Simulation summary

Task: estimate the hybrid DFT (HSE06) result for V_As^{×} (next to 6 Rh and 3 Ti) in TiRhAs (space group P31m) (27-atom simulation cell).
Answer: density of states within about 0.4 eV of the Fermi level 0.508 states/eV per atom

Task: estimate the DFT (r2SCAN) result for the (11-20) facet of Nb3WCN3 (space group P3m1) (film 5.9 angstroms in thickness).
Answer: work function 4.19 eV

Task: estimate the r2SCAN+SOC result for As_S (next to 1 Mg and 3 Ti) in Mg2ScTi3S8 (space group R-3m) (1 in every 16 substituted).
Answer: substitution energy 1.66 eV

Task: estimate the DFT (LDA) result for Sn_Mg (site 1 of 2) in Mg3WPt12 (space group P4/mmm) (1 in every 6 substituted).
Answer: density of states within about 0.4 eV of the Fermi level 0.640 states/eV per atom

Q: What does SCAN+rVV10 give for the (10-10) facet of HfCoAl (space group P-62m) (film 17.7 angstroms in thickness)?
A: The density of states within about 0.2 eV of the Fermi level is 0.763 states/eV per atom.

Task: estimate the DFT-PBEsol result for Ga_Ge in Mg3Sc3CuGe2 (space group P31m) (1 in every 6 substituted).
Answer: substitution energy 0.58 eV

Task: estimate the DFT (r2SCAN) result for the (100) surface of Pd3Au2AgSn6 (space group C2/m) (13.2 Å film).
Answer: surface energy 0.93 J/m²

Task: estimate the DFT (LDA) result for CsRbHCl (space group R3m) (remark: doubtful: it includes the strain energy of another functional's geometry).
Answer: energy of formation -1.18 eV per atom

Q: What does DFT-PBEsol give for V_Te^{×} (next to 4 Zn) in ordered Cd0.5Zn0.5S0.625Te0.375 (space group P3m1) (48-atom simulation cell) (remark: doubtful)?
A: The net spin moment of the cell is 0.144 μB and the largest spin moment on one atom is 0.026 μB.

Q: What does hybrid DFT (HSE06) give for Ge substituting for Al (next to 6 Al, 4 Cu and 4 Rh) in RhCu2Al3 (space group P4/mmm) (1 in 12)?
A: The density of states within about 0.4 eV of the Fermi level is 0.281 states/eV per atom.

Q: What does SevenNet-0 (machine-learned potential) give for Pb_Mg in MgRu2Ge2 (space group I4/mmm) (1 in every 5 substituted)?
A: The substitution energy is 1.16 eV.

Task: estimate the DFT (r2SCAN) result for the (11-20) surface of MnIr3 (space group P-6m2) (4.0 Å film) (remark: doubtful).
Answer: work function 4.87 eV

Task: estimate the DFT-PBEsol result for the (100) surface of Zr2AgAl2 (space group P4/mbm) (13.2 Å film) (remark: doubtful: the k-mesh, or the interpolation on it, may be too coarse).
Answer: work function 3.81 eV

Task: estimate the r2SCAN+SOC result for v_As^{×} (next to 6 Hf) in Hf3VC2As2 (space group P3m1) (32-atom simulation cell).
Answer: density of states within about 0.4 eV of the Fermi level 0.399 states/eV per atom

Task: estimate the hybrid DFT (HSE06) result for the (100) surface of PdAu6In2 (space group C2/m) (8.9 Å film).
Answer: computed band gap 0.00 eV

Task: estimate the DFT (r2SCAN) result for Zn2SiO5 (space group Imm2).
Answer: lattice constant a 7.685 Å, lattice constant b 11.12 Å and lattice constant c 5.079 Å